rev-vdW-DF2 gives FeTe2 in P-3m1 a magnetic moment of 0.33 μB/atom.

r2SCAN predicts that Al2SbAs in P-4m2 has a transverse speed of sound in a polycrystal of 3.080 km/s and an elastic Debye temperature of 343.5 K.